DFT results

RaBAsO5 in P3_121
functional: DFT (r2SCAN)
field gradient Vzz (As): 12.5 ×10²¹ V/m²
field gradient's asymmetry (As): 0.99
quadrupole coupling size (As): 93.9 MHz
highest NQR line (As): 54.1 MHz

Ga3Mn4Hf2C3 in C2/c
functional: DFT (r2SCAN)
states at Fermi level with spin-orbit coupling: 0.36 per eV per atom

AuBa6I3Br2 in C2/m
functional: r2SCAN+rVV10
electrons per atom (filled shells, Br 4p): 5.7
band centre from the Fermi level (filled shells, Br 4p): -6.26 eV

La3SbPN in P21/m
functional: r2SCAN+rVV10
states at the Fermi level per eV per atom of its element (La 5d): 0.010
states at the Fermi level per eV per atom of its element (La 4f): 0.003
states at the Fermi level per eV per atom of its element (Sb 5s): 0.00
states at the Fermi level per eV per atom of its element (Sb 5p): 0.034
states at the Fermi level per eV per atom of its element (P 3p): 0.007
states at the Fermi level per eV per atom of its element (N 2p): 0.002

NbGa3Ra3Si2O14 in P321
functional: DFT (r2SCAN)
mean Bader basin volume (Ra): 27.5 Å³
mean Bader basin volume (Ga): 8.6 Å³
mean Bader basin volume (Nb): 8.9 Å³
mean Bader basin volume (Si): 2.9 Å³
mean Bader basin volume (O): 15.6 Å³

RhCoSc2 in P4/mmm
functional: DFT (r2SCAN)
states at the Fermi level: 0.27 per eV per atom

ZnMg14Sb in Amm2
functional: DFT (r2SCAN)
colour CIELAB (L*): 94
colour CIELAB (a*): 0.00
colour CIELAB (b*): 0.00
colour CIELAB (C*): 0.00

Ni4RaO8 in R-3m
functional: r2SCAN+U
hole mass (in the ab plane): 3.0 m_e
hole mass (along c): 26 m_e

CoK2I4 in P2_1/m
functional: r2SCAN+U+rVV10
mean spins with what they induce (Co): 3 μB

LaAuBi in P63/mmc
functional: r2SCAN+rVV10
mean Bader charge (La): 1.57 e
mean Bader charge (Au): -0.90 e
mean Bader charge (Bi): -0.67 e

kalsilite-type FeKSiO4
functional: r2SCAN+U
electron mass (in the ab plane): 18 m_e

AlIn2Y2 in P4/mbm
functional: DFT (r2SCAN)
resistivity times mean free path along worst axis: 22.0 ×10⁻¹⁶ Ω m²